Computed values

Compound; System; Theory; Remark; Result
gaseous RhH(PF3)4; partial pressure 10 Pa in 100 Pa of N2; unimolecular rate theory on ωB97M(2)//PBE0-D3(BJ); the same calculation in ωB97M-V missed its lab check on main-group rates; "log₁₀ k_uni,tot (s⁻¹), upper bound for one-step decomposition at T = 100 °C 1.0; log₁₀ k_uni,tot (s⁻¹), upper bound for one-step decomposition at T = 200 °C 5.1; log₁₀ k_uni,tot (s⁻¹), upper bound for one-step decomposition at T = 300 °C 6.4; log₁₀ k_uni,tot (s⁻¹), upper bound for one-step decomposition at T = 400 °C 6.7; temperature at which the upper bound on the total single-step unimolecular decomposition rate constant reaches 0.01 s⁻¹ 50 °C"
gaseous Mo(acac)3; 10 Pa in 100 Pa of N2, acac: acetylacetonate; unimolecular rate theory on ωB97M-V//PBE0-D3(BJ); this method missed its lab check on main-group rates; "log₁₀ k_uni,tot (s⁻¹), upper bound for one-step decomposition at T = 100 °C -24.0; log₁₀ k_uni,tot (s⁻¹), upper bound for one-step decomposition at T = 200 °C -15.9; log₁₀ k_uni,tot (s⁻¹), upper bound for one-step decomposition at T = 300 °C -10.6; log₁₀ k_uni,tot (s⁻¹), upper bound for one-step decomposition at T = 400 °C -6.9; temperature at which the upper bound on the total single-step unimolecular decomposition rate constant reaches 0.01 s⁻¹ 590 °C"
gaseous CHCCCH; partial pressure 10 Pa in 100 Pa of N2; unimolecular rate theory on CCSD(T)//PBE0-D3(BJ); "the same calculation in ωB97M-V missed its lab check on main-group rates; faster routes may be missing; a large T1 diagnostic; the program warned about an electronic state"; "log₁₀ k_uni,tot (s⁻¹), upper bound for one-step decomposition at T = 100 °C -60.2; log₁₀ k_uni,tot (s⁻¹), upper bound for one-step decomposition at T = 200 °C -43.8; log₁₀ k_uni,tot (s⁻¹), upper bound for one-step decomposition at T = 300 °C -33.1; log₁₀ k_uni,tot (s⁻¹), upper bound for one-step decomposition at T = 400 °C -25.6"
gaseous CH3C(O)CHO; partial pressure 10 Pa in 100 Pa of N2; unimolecular rate theory on PBE0-D3(BJ); "the same calculation in ωB97M-V missed its lab check on main-group rates; faster routes may be missing"; "log₁₀ k_uni,tot (s⁻¹), upper bound for one-step decomposition at T = 100 °C -22.5; log₁₀ k_uni,tot (s⁻¹), upper bound for one-step decomposition at T = 200 °C -14.1; log₁₀ k_uni,tot (s⁻¹), upper bound for one-step decomposition at T = 300 °C -8.8; log₁₀ k_uni,tot (s⁻¹), upper bound for one-step decomposition at T = 400 °C -5.2; temperature at which the upper bound on the total single-step unimolecular decomposition rate constant reaches 0.01 s⁻¹ 530 °C"
gaseous CH3NHCH2CH2N(CH3)CH3; partial pressure 10 Pa in 100 Pa of N2; unimolecular rate theory on CCSD(T)//PBE0-D3(BJ); the same calculation in ωB97M-V missed its lab check on main-group rates; "log₁₀ k_uni,tot (s⁻¹), upper bound for one-step decomposition at T = 100 °C -22.1; log₁₀ k_uni,tot (s⁻¹), upper bound for one-step decomposition at T = 200 °C -13.0; log₁₀ k_uni,tot (s⁻¹), upper bound for one-step decomposition at T = 300 °C -7.1; log₁₀ k_uni,tot (s⁻¹), upper bound for one-step decomposition at T = 400 °C -2.9; temperature at which the upper bound on the total single-step unimolecular decomposition rate constant reaches 0.01 s⁻¹ 425 °C"
gaseous CH3CH(CH3)NCHCHO; partial pressure 10 Pa in 100 Pa of N2; unimolecular rate theory on CCSD(T)//PBE0-D3(BJ); "the same calculation in ωB97M-V missed its lab check on main-group rates; faster routes may be missing"; "log₁₀ k_uni,tot (s⁻¹), upper bound for one-step decomposition at T = 100 °C -22.6; log₁₀ k_uni,tot (s⁻¹), upper bound for one-step decomposition at T = 200 °C -13.7; log₁₀ k_uni,tot (s⁻¹), upper bound for one-step decomposition at T = 300 °C -8.0; log₁₀ k_uni,tot (s⁻¹), upper bound for one-step decomposition at T = 400 °C -3.9; temperature at which the upper bound on the total single-step unimolecular decomposition rate constant reaches 0.01 s⁻¹ 460 °C"
gaseous CH3NCH2; partial pressure 10 Pa in 100 Pa of N2; unimolecular rate theory on CCSD(T)//PBE0-D3(BJ); "the same calculation in ωB97M-V missed its lab check on main-group rates; faster routes may be missing"; "log₁₀ k_uni,tot (s⁻¹), upper bound for one-step decomposition at T = 100 °C -24.9; log₁₀ k_uni,tot (s⁻¹), upper bound for one-step decomposition at T = 200 °C -16.4; log₁₀ k_uni,tot (s⁻¹), upper bound for one-step decomposition at T = 300 °C -10.9; log₁₀ k_uni,tot (s⁻¹), upper bound for one-step decomposition at T = 400 °C -7.2; temperature at which the upper bound on the total single-step unimolecular decomposition rate constant reaches 0.01 s⁻¹ 620 °C"
gaseous Pt(acac)2; 10 Pa in 100 Pa of N2, acac: acetylacetonate; unimolecular rate theory on ωB97M-V//PBE0-D3(BJ); this method missed its lab check on main-group rates; "log₁₀ k_uni,tot (s⁻¹), upper bound for one-step decomposition at T = 100 °C -20.1; log₁₀ k_uni,tot (s⁻¹), upper bound for one-step decomposition at T = 200 °C -11.1; log₁₀ k_uni,tot (s⁻¹), upper bound for one-step decomposition at T = 300 °C -5.2; log₁₀ k_uni,tot (s⁻¹), upper bound for one-step decomposition at T = 400 °C -1.1; temperature at which the upper bound on the total single-step unimolecular decomposition rate constant reaches 0.01 s⁻¹ 375 °C"
gaseous SiH3OCH(CH2N(CH3)2)(CH3); partial pressure 10 Pa in 100 Pa of N2; unimolecular rate theory on ωB97M-V//PBE0-D3(BJ); "this method missed its lab check on main-group rates; faster routes may be missing"; "log₁₀ k_uni,tot (s⁻¹), upper bound for one-step decomposition at T = 100 °C -22.9; log₁₀ k_uni,tot (s⁻¹), upper bound for one-step decomposition at T = 200 °C -14.8; log₁₀ k_uni,tot (s⁻¹), upper bound for one-step decomposition at T = 300 °C -8.6; log₁₀ k_uni,tot (s⁻¹), upper bound for one-step decomposition at T = 400 °C -4.1; temperature at which the upper bound on the total single-step unimolecular decomposition rate constant reaches 0.01 s⁻¹ 460 °C"
gaseous Ru(cod)(CO)3; 10 Pa in 100 Pa of N2, cod: 1,5-cyclooctadiene; unimolecular rate theory on CCSD(T)//PBE0-D3(BJ); "the same calculation in ωB97M-V missed its lab check on main-group rates; faster routes may be missing"; "log₁₀ k_uni,tot (s⁻¹), upper bound for one-step decomposition at T = 100 °C -0.4; log₁₀ k_uni,tot (s⁻¹), upper bound for one-step decomposition at T = 200 °C 3.5; log₁₀ k_uni,tot (s⁻¹), upper bound for one-step decomposition at T = 300 °C 5.8; log₁₀ k_uni,tot (s⁻¹), upper bound for one-step decomposition at T = 400 °C 6.6; temperature at which the upper bound on the total single-step unimolecular decomposition rate constant reaches 0.01 s⁻¹ 70 °C"
gaseous MoCp(CO)2(NO); partial pressure 10 Pa in 100 Pa of N2; unimolecular rate theory on CCSD(T)//PBE0-D3(BJ); "the same calculation in ωB97M-V missed its lab check on main-group rates; a ground state's spin is unsure"; "log₁₀ k_uni,tot (s⁻¹), upper bound for one-step decomposition at T = 100 °C -10.6; log₁₀ k_uni,tot (s⁻¹), upper bound for one-step decomposition at T = 200 °C -4.5; log₁₀ k_uni,tot (s⁻¹), upper bound for one-step decomposition at T = 300 °C -0.5; log₁₀ k_uni,tot (s⁻¹), upper bound for one-step decomposition at T = 400 °C 2.3; temperature at which the upper bound on the total single-step unimolecular decomposition rate constant reaches 0.01 s⁻¹ 260 °C"
gaseous Mo(CH2CHCH2)Cp(CO)2; 10 Pa in 100 Pa of N2; unimolecular rate theory on r2SCAN-D4//PBE0-D3(BJ); "the same calculation in ωB97M-V missed its lab check on main-group rates; a ground state's spin is unsure"; "log₁₀ k_uni,tot (s⁻¹), upper bound for one-step decomposition at T = 100 °C -13.6; log₁₀ k_uni,tot (s⁻¹), upper bound for one-step decomposition at T = 200 °C -6.8; log₁₀ k_uni,tot (s⁻¹), upper bound for one-step decomposition at T = 300 °C -2.4; log₁₀ k_uni,tot (s⁻¹), upper bound for one-step decomposition at T = 400 °C 0.7; temperature at which the upper bound on the total single-step unimolecular decomposition rate constant reaches 0.01 s⁻¹ 310 °C"
gaseous TiBr4; partial pressure 10 Pa in 100 Pa of N2; unimolecular rate theory on PBE0-D3(BJ); the same calculation in ωB97M-V missed its lab check on main-group rates; "log₁₀ k_uni,tot (s⁻¹), upper bound for one-step decomposition at T = 100 °C -25.3; log₁₀ k_uni,tot (s⁻¹), upper bound for one-step decomposition at T = 200 °C -16.9; log₁₀ k_uni,tot (s⁻¹), upper bound for one-step decomposition at T = 300 °C -11.6; log₁₀ k_uni,tot (s⁻¹), upper bound for one-step decomposition at T = 400 °C -7.9; temperature at which the upper bound on the total single-step unimolecular decomposition rate constant reaches 0.01 s⁻¹ 690 °C"
gaseous CHCCHCHCHO; 10 Pa in 100 Pa of N2; unimolecular rate theory on ωB97M-V//PBE0-D3(BJ); "this method missed its lab check on main-group rates; faster routes may be missing"; "log₁₀ k_uni,tot (s⁻¹), upper bound for one-step decomposition at T = 100 °C -30.5; log₁₀ k_uni,tot (s⁻¹), upper bound for one-step decomposition at T = 200 °C -20.5; log₁₀ k_uni,tot (s⁻¹), upper bound for one-step decomposition at T = 300 °C -13.9; log₁₀ k_uni,tot (s⁻¹), upper bound for one-step decomposition at T = 400 °C -9.2; temperature at which the upper bound on the total single-step unimolecular decomposition rate constant reaches 0.01 s⁻¹ 650 °C"
gaseous TiCpCl3; 10 Pa in 100 Pa of N2; unimolecular rate theory on PBE0-D3(BJ); the same calculation in ωB97M-V missed its lab check on main-group rates; "log₁₀ k_uni,tot (s⁻¹), upper bound for one-step decomposition at T = 100 °C -22.5; log₁₀ k_uni,tot (s⁻¹), upper bound for one-step decomposition at T = 200 °C -13.6; log₁₀ k_uni,tot (s⁻¹), upper bound for one-step decomposition at T = 300 °C -7.9; log₁₀ k_uni,tot (s⁻¹), upper bound for one-step decomposition at T = 400 °C -3.9; temperature at which the upper bound on the total single-step unimolecular decomposition rate constant reaches 0.01 s⁻¹ 460 °C"
gaseous Rh(cod)Cp; 10 Pa in 100 Pa of N2, cod: 1,5-cyclooctadiene; unimolecular rate theory on PBE0-D3(BJ); "the same calculation in ωB97M-V missed its lab check on main-group rates; faster routes may be missing; the fastest channel needs a change of spin, so may be far slower"; "log₁₀ k_uni,tot (s⁻¹), upper bound for one-step decomposition at T = 100 °C -29.1; log₁₀ k_uni,tot (s⁻¹), upper bound for one-step decomposition at T = 200 °C -18.7; log₁₀ k_uni,tot (s⁻¹), upper bound for one-step decomposition at T = 300 °C -11.9; log₁₀ k_uni,tot (s⁻¹), upper bound for one-step decomposition at T = 400 °C -7.1; temperature at which the upper bound on the total single-step unimolecular decomposition rate constant reaches 0.01 s⁻¹ 555 °C"
gaseous CH3C(O)CHCCH2; partial pressure 10 Pa in 100 Pa of N2; unimolecular rate theory on r2SCAN-D4//PBE0-D3(BJ); "the same calculation in ωB97M-V missed its lab check on main-group rates; faster routes may be missing"; "log₁₀ k_uni,tot (s⁻¹), upper bound for one-step decomposition at T = 100 °C -22.5; log₁₀ k_uni,tot (s⁻¹), upper bound for one-step decomposition at T = 200 °C -13.6; log₁₀ k_uni,tot (s⁻¹), upper bound for one-step decomposition at T = 300 °C -7.8; log₁₀ k_uni,tot (s⁻¹), upper bound for one-step decomposition at T = 400 °C -3.8; temperature at which the upper bound on the total single-step unimolecular decomposition rate constant reaches 0.01 s⁻¹ 460 °C"
gaseous MeCpH; 10 Pa in 100 Pa of N2, MeCpH: 1-methylcyclopentadiene; unimolecular rate theory on CCSD(T)//PBE0-D3(BJ); "the same calculation in ωB97M-V missed its lab check on main-group rates; faster routes may be missing"; "log₁₀ k_uni,tot (s⁻¹), upper bound for one-step decomposition at T = 100 °C -30.5; log₁₀ k_uni,tot (s⁻¹), upper bound for one-step decomposition at T = 200 °C -20.5; log₁₀ k_uni,tot (s⁻¹), upper bound for one-step decomposition at T = 300 °C -13.9; log₁₀ k_uni,tot (s⁻¹), upper bound for one-step decomposition at T = 400 °C -9.3; temperature at which the upper bound on the total single-step unimolecular decomposition rate constant reaches 0.01 s⁻¹ 650 °C"
gaseous MoOCl4; partial pressure 10 Pa in 100 Pa of N2; unimolecular rate theory on r2SCAN-D4//PBE0-D3(BJ); the same calculation in ωB97M-V missed its lab check on main-group rates; "log₁₀ k_uni,tot (s⁻¹), upper bound for one-step decomposition at T = 100 °C -14.3; log₁₀ k_uni,tot (s⁻¹), upper bound for one-step decomposition at T = 200 °C -8.1; log₁₀ k_uni,tot (s⁻¹), upper bound for one-step decomposition at T = 300 °C -4.3; log₁₀ k_uni,tot (s⁻¹), upper bound for one-step decomposition at T = 400 °C -1.8; temperature at which the upper bound on the total single-step unimolecular decomposition rate constant reaches 0.01 s⁻¹ 390 °C"
gaseous NbOCl3; partial pressure 10 Pa in 100 Pa of N2; unimolecular rate theory on ωB97M(2)//PBE0-D3(BJ); the same calculation in ωB97M-V missed its lab check on main-group rates; "log₁₀ k_uni,tot (s⁻¹), upper bound for one-step decomposition at T = 100 °C -43.4; log₁₀ k_uni,tot (s⁻¹), upper bound for one-step decomposition at T = 200 °C -30.9; log₁₀ k_uni,tot (s⁻¹), upper bound for one-step decomposition at T = 300 °C -22.9; log₁₀ k_uni,tot (s⁻¹), upper bound for one-step decomposition at T = 400 °C -17.4"
gaseous N2H4; partial pressure 10 Pa in 100 Pa of N2; unimolecular rate theory on r2SCAN-D4//PBE0-D3(BJ); "the same calculation in ωB97M-V missed its lab check on main-group rates; faster routes may be missing"; "log₁₀ k_uni,tot (s⁻¹), upper bound for one-step decomposition at T = 100 °C -20.5; log₁₀ k_uni,tot (s⁻¹), upper bound for one-step decomposition at T = 200 °C -13.5; log₁₀ k_uni,tot (s⁻¹), upper bound for one-step decomposition at T = 300 °C -9.0; log₁₀ k_uni,tot (s⁻¹), upper bound for one-step decomposition at T = 400 °C -5.9; temperature at which the upper bound on the total single-step unimolecular decomposition rate constant reaches 0.01 s⁻¹ 595 °C"
gaseous Rh(EtCp)(CO)2; partial pressure 10 Pa in 100 Pa of N2; unimolecular rate theory on r2SCAN-D4//PBE0-D3(BJ); "the same calculation in ωB97M-V missed its lab check on main-group rates; the program warned about an electronic state; a ground state's spin is unsure"; "log₁₀ k_uni,tot (s⁻¹), upper bound for one-step decomposition at T = 100 °C -16.6; log₁₀ k_uni,tot (s⁻¹), upper bound for one-step decomposition at T = 200 °C -9.3; log₁₀ k_uni,tot (s⁻¹), upper bound for one-step decomposition at T = 300 °C -4.5; log₁₀ k_uni,tot (s⁻¹), upper bound for one-step decomposition at T = 400 °C -1.1; temperature at which the upper bound on the total single-step unimolecular decomposition rate constant reaches 0.01 s⁻¹ 370 °C"
gaseous Al(EtCp)Cl2; 10 Pa in 100 Pa of N2; unimolecular rate theory on CCSD(T)//PBE0-D3(BJ); the same calculation in ωB97M-V missed its lab check on main-group rates; "log₁₀ k_uni,tot (s⁻¹), upper bound for one-step decomposition at T = 100 °C -14.1; log₁₀ k_uni,tot (s⁻¹), upper bound for one-step decomposition at T = 200 °C -8.3; log₁₀ k_uni,tot (s⁻¹), upper bound for one-step decomposition at T = 300 °C -4.5; log₁₀ k_uni,tot (s⁻¹), upper bound for one-step decomposition at T = 400 °C -1.8; temperature at which the upper bound on the total single-step unimolecular decomposition rate constant reaches 0.01 s⁻¹ 395 °C"
gaseous H2; partial pressure 10 Pa in 100 Pa of N2; unimolecular rate theory on ωB97M(2)//PBE0-D3(BJ); the same calculation in ωB97M-V missed its lab check on main-group rates; "log₁₀ k_uni,tot (s⁻¹), upper bound for one-step decomposition at T = 100 °C -52.4; log₁₀ k_uni,tot (s⁻¹), upper bound for one-step decomposition at T = 200 °C -39.8; log₁₀ k_uni,tot (s⁻¹), upper bound for one-step decomposition at T = 300 °C -31.6; log₁₀ k_uni,tot (s⁻¹), upper bound for one-step decomposition at T = 400 °C -25.8"
gaseous CH3CH2C(O)CHCHCCH; partial pressure 10 Pa in 100 Pa of N2; unimolecular rate theory on ωB97M-V//PBE0-D3(BJ); "this method missed its lab check on main-group rates; faster routes may be missing"; "log₁₀ k_uni,tot (s⁻¹), upper bound for one-step decomposition at T = 100 °C -23.4; log₁₀ k_uni,tot (s⁻¹), upper bound for one-step decomposition at T = 200 °C -14.1; log₁₀ k_uni,tot (s⁻¹), upper bound for one-step decomposition at T = 300 °C -8.0; log₁₀ k_uni,tot (s⁻¹), upper bound for one-step decomposition at T = 400 °C -3.7; temperature at which the upper bound on the total single-step unimolecular decomposition rate constant reaches 0.01 s⁻¹ 450 °C"
gaseous Al(EtCp)(CH3)2; partial pressure 10 Pa in 100 Pa of N2; unimolecular rate theory on ωB97M(2)//PBE0-D3(BJ); the same calculation in ωB97M-V missed its lab check on main-group rates; "log₁₀ k_uni,tot (s⁻¹), upper bound for one-step decomposition at T = 100 °C -11.6; log₁₀ k_uni,tot (s⁻¹), upper bound for one-step decomposition at T = 200 °C -6.3; log₁₀ k_uni,tot (s⁻¹), upper bound for one-step decomposition at T = 300 °C -2.9; log₁₀ k_uni,tot (s⁻¹), upper bound for one-step decomposition at T = 400 °C -0.4; temperature at which the upper bound on the total single-step unimolecular decomposition rate constant reaches 0.01 s⁻¹ 330 °C"